Calculated properties

Calculations on F on the Se site in BaCu2Se2 in Pnma (Wyckoff 4c, x = 0.34, y = 0.25, z = 0.46) with r2SCAN with HSE06 band edges yield a zero-phonon transition energy for hole capture by the q = -1 defect of 1.18 eV, a structural relaxation energy after a defect of charge -1 captures a hole of 0.35 eV, a mean energy of the phonons coupled to hole capture by a centre of charge -1 of 18 meV, a lower bound on the Huang–Rhys factor S for hole capture in charge state -1 of 19.7, a classical barrier height Eb for nonradiative h⁺ capture at q = -1 of 0.48 eV and an Eem (radiative h⁺ capture, initial charge -1) of 0.82 eV.
Calculations on N in an interstitial position in monoclinic hafnium oxide with r2SCAN with HSE06 band edges (remark: further charges may be stable) yield a no-phonon line energy for electron trapping by the defect in charge state 0 of 3.25 eV, a structural relaxation energy after a defect of charge 0 captures an electron of 1.36 eV, a ⟨ħω⟩ (e⁻ capture, initial q = 0) of 68 meV, a lower limit on the Huang–Rhys factor for electron capture by a center of charge 0 of 20.1, a classical ΔEb for nonradiative electron capture at charge 0 of 0.65 eV and a peak photon energy emitted if electron capture by the 0 charge state is radiative of 1.89 eV.
Calculations on F on the Se site in ordered Cd0.5Zn0.5Se in Cm (2a (0.44, 0, 0.79)) with r2SCAN+rVV10 with HSE06 band edges yield a zero-phonon transition energy for hole capture by the q = -1 defect of 1.39 eV, a structural relaxation energy after a defect of charge -1 captures a hole of 0.61 eV, a mean energy of the phonons coupled to hole capture by a centre of charge -1 of 17 meV, a lower bound on the Huang–Rhys factor S for hole capture in charge state -1 of 35.8, a classical barrier height Eb for nonradiative h⁺ capture at q = -1 of 0.25 eV and an Eem (radiative h⁺ capture, initial charge -1) of 0.78 eV.
Calculations on a N vacancy in wurtzite boron nitride with r2SCAN with HSE06 band edges (remark: further charges may be stable) yield a zero-phonon transition energy for hole capture by the q = -3 defect of 4.01 eV, a structural relaxation energy after a defect of charge -3 captures a hole of 0.62 eV, an Eem (radiative h⁺ capture, initial charge -3) of 3.39 eV and a full width at half maximum of the emission band at 300 K for hole capture at charge -3 of 0.61 eV.
With r2SCAN+rVV10 with HSE06 band edges, we obtain for Te on the I site in thulium oxyiodide in P4/nmm a no-phonon line energy for electron trapping by the defect in charge state 0 of 2.92 eV, a structural relaxation energy after a defect of charge 0 captures an electron of 0.71 eV, a ⟨ħω⟩ (e⁻ capture, initial q = 0) of 22 meV, a lower limit on the Huang–Rhys factor for electron capture by a center of charge 0 of 32.5, a classical ΔEb for nonradiative electron capture at charge 0 of 1.71 eV and a peak photon energy emitted if electron capture by the 0 charge state is radiative of 2.21 eV.
Calculations on F on the O site in AuAsOS in P21 (2a (0.08, -0.08, 0.47)) with r2SCAN with HSE06 band edges yield a zero-phonon transition energy for hole capture by the q = 0 defect of 1.47 eV, a structural relaxation energy after a defect of charge 0 captures a hole of 0.32 eV, a mean energy of the phonons coupled to hole capture by a centre of charge 0 of 51 meV, a classical barrier height Eb for nonradiative h⁺ capture at q = 0 of 1.04 eV, an Eem (radiative h⁺ capture, initial charge 0) of 1.15 eV and a full width at half maximum of the emission band at 300 K for hole capture at charge 0 of 0.35 eV.
With r2SCAN with HSE06 band edges, we obtain for La vacancy in La2MgTiO6 in P21/c (remark: further charges may be stable) a no-phonon line energy for electron trapping by the defect in charge state +1 of 3.59 eV and a structural relaxation energy after a defect of charge +1 captures an electron of 3.28 eV.
With r2SCAN with HSE06 band edges, we obtain for P on the Zn site in Mg2ZnP2 in P3m1 a zero-phonon transition energy for hole capture by the q = -2 defect of 0.87 eV, a structural relaxation energy after a defect of charge -2 captures a hole of 0.46 eV, a mean energy of the phonons coupled to hole capture by a centre of charge -2 of 21 meV, a lower bound on the Huang–Rhys factor S for hole capture in charge state -2 of 21.9, a classical barrier height Eb for nonradiative h⁺ capture at q = -2 of 0.10 eV and an Eem (radiative h⁺ capture, initial charge -2) of 0.42 eV.